Computed values

formula & space group & system & theory & remark & result \\
\hline
YPt2Cu2 & I4/mmm & (100) surface, 7.5 Å film & PBEsol & - & workfunction 4.06 eV \\
monoclinic Ag1 Cl7 Rb2 & C2/m & - & HSE06 & - & minimum interatomic distance 2.281 Å \\
rhombohedral C1 Hf2 Se1 (11$\bar{2}$0) surface & R3m & 6.8 Å thick film & r2SCAN & - & workfunction 3.82 eV \\
cubic CeO$_2$ & - & substitutional H on the O site, substituted fraction x = 1/32 & MS-PBEl & doubtful: it includes the strain energy of another functional's geometry & substitution energy E$_{sub}$ 3.24 eV \\